Calculated properties

1. Y5Bi4Se (space group I4/m): r2SCAN+rVV10 stiffness coefficient c11 141 GPa, stiffness coefficient c12 34.1 GPa, stiffness coefficient c13 18.0 GPa, stiffness coefficient c33 156 GPa, stiffness coefficient c44 26.7 GPa, stiffness coefficient c66 41.8 GPa
2. triclinic C₁₃H₁₄Br₂ (space group P-1, no. 2): r2SCAN+rVV10 theoretical minimum vertical gap between the valence and conduction bands 4.19 eV
3. monoclinic RuPrBa₂O₆ (space group C2/m, no. 12): DFT (r2SCAN) nearest-neighbour bond length d(Ru–O) 1.96 Å, nearest-neighbour bond length d(Pr–O) 2.34 Å, nearest-neighbour bond length d(Ba–O) 2.76 Å
4. Hf2PN (space group P63/mmc): DFT (r2SCAN) interband part of Im ε(ω) at a photon energy of 0.5 eV 58, interband part of Im ε(ω) at a photon energy of 0.75 eV 46, interband part of Im ε(ω) at a photon energy of 1 eV 42, interband part of Im ε(ω) at a photon energy of 1.25 eV 33, interband part of Im ε(ω) at a photon energy of 1.5 eV 26, interband part of Im ε(ω) at a photon energy of 2 eV 20